{"compound": "gaseous SnCl4(OMe2)", "system": "name: tetrachloro(dimethyl ether)tin", "method": "G0W0@ωB97X-D3(BJ)//ωB97X-D3(BJ)", "remark": "not checked against measurements", "IE of occupied level 20, numbered from the top with degenerate levels merged [eV]": 25.7, "IE of occupied level 21, numbered from the top with degenerate levels merged [eV]": 33.2}